First-principles data

| Compound | Symmetry | Theory | Calculated bandgap [eV] |
|---|---|---|---|
| AgPt2Se2S2 | P2/m | HSE06 | 0.70 |
| CaBi2O6 | P-31m | r²SCAN+rVV10 | 1.60 |